DFT results

r2SCAN+U+rVV10 predicts that tetragonal CrZrF6 (space group I4/mmm) has a D_calc of 3.09 g/cm³ and a signed distance to the hull of all other phases (positive above) of 75 meV per atom.
r2SCAN+U gives rhombohedral AlCrO3 (space group R32) a D_calc of 4.63 g/cm³ and a signed distance to the hull of all other phases (positive above) of 18 meV per atom.
r2SCAN+U predicts that trigonal barium nickel tantalate (space group P-3m1) has a net magnetization of 0.00 μ_B/atom.
r2SCAN meta-GGA predicts that CuBr2 (space group C2/m) has a modulus of rigidity of 7 GPa and a modulus of elasticity in tension of 19 GPa.
r2SCAN meta-GGA predicts that orthorhombic BaAu2SnS5 (space group C2221) has an atomic volume of 24.8 Å³/atom.
DFT (PBE) gives CeOs2Ir2B4 (space group P-4) a D_calc of 13.55 g/cm³, a signed distance to the hull of all other phases (positive above) of 23 meV per atom, a cohesive energy of the solid of 7.24 eV/atom and a total density of states (TDOS) at EF of 0.82 per eV per atom.
r2SCAN meta-GGA gives Mg3Ni2O6 (space group C2) a net magnetization of 0.00 μ_B/atom.
r2SCAN+rVV10 predicts that Cs2TcBr6 (space group Fm-3m) has a D_calc of 4.67 g/cm³, a signed distance to the hull of all other phases (positive above) of -138 meV per atom and a cohesive energy of the solid of 3.27 eV/atom.
r2SCAN meta-GGA predicts that LuMo2Al4 (space group I4/mmm) has a D_calc of 6.69 g/cm³, a cohesive energy of the solid of 4.69 eV/atom and a total density of states (TDOS) at EF of 0.42 per eV per atom.
HSE06 hybrid DFT predicts that triclinic Ag2PdCl5 (space group P-1) has a theoretical band gap Eg of 0.86 eV.
HSEsol predicts that monoclinic Rb2Pt3Se4 (space group C2/m) has a net magnetization of 0.00 μ_B/atom.
r2SCAN meta-GGA predicts that NaCu(SO4)F (space group C2/c) has a theoretical electronic band gap of the fully Na-deintercalated structure of 0.76 eV.
diffusion Monte Carlo on cohesion (with LDA's fixed nodes, against r2SCAN+rVV10) predicts that orthorhombic chlorine trifluoride (space group Imm2) has a change in cohesive energy on going from DFT to diffusion QMC of -0.28 eV/atom.
r2SCAN meta-GGA gives orthorhombic Ta5VIrAu (space group Pmm2) a modulus of rigidity of 110 GPa and a modulus of elasticity in tension of 285 GPa.
HSE06 hybrid DFT predicts that NaCaYF6 (space group Imm2) has a theoretical smallest direct band-gap energy Eg,dir of 9.28 eV.
DFT (PBE) predicts that tetragonal Rh2PtAl4 (space group P4/mmm) has an atomic volume of 15.3 Å³/atom.
r2SCAN meta-GGA predicts that V3SiB4 (space group R-3m) has an E_form of -0.64 eV/atom.
In the lab, VO2 (P21/c) shows a formation enthalpy of -713 kJ/mol (298 K). r2SCAN meta-GGA gives trigonal vanadium dioxide (space group P-31m) an E_form of -2.59 eV/atom.
a learned potential, on a structure that the potential relaxed and DFT didn't gives tetragonal Y2Hg (space group I4/mcm) a V_MLIP (MLIP-relaxed geometry, not DFT-relaxed) of 28.21 Å³/atom, a MLIP formation energy (MLIP-relaxed structure, no DFT relaxation) of -0.400 eV/atom and a ML-potential decomposition energy (negative if stable, structure relaxed by the potential and not by DFT) of 114 meV per atom.
HSE06 hybrid DFT predicts that monoclinic RbTlPbO2 (space group P21/c) has a theoretical band gap Eg of 2.16 eV.
an optimally tuned hybrid (PBE-based) gives rhombohedral Rb2LiAs7 (space group R3) an optimally tuned αSR of 28.2 % and a spread of the Wannier function used for tuning of 5.33 Å².
r2SCAN meta-GGA predicts that tetragonal CrIrSbO6 (space group P-421m) has a net magnetization of 0.00 μ_B/atom.
PBE0 predicts that cubic CaHfF6 (space group Fm-3m) has a theoretical band gap Eg of 10.28 eV.
DFT (PBE) predicts that Cs2RbMnF6 (space group P4/mnc) has a largest atom-resolved magnetic moment of 3.19 Bohr magnetons, a μ0M of 0.23 T and an energy gain of the FM state over the most stable alternative spin configuration of 0.0 meV per magnetic atom.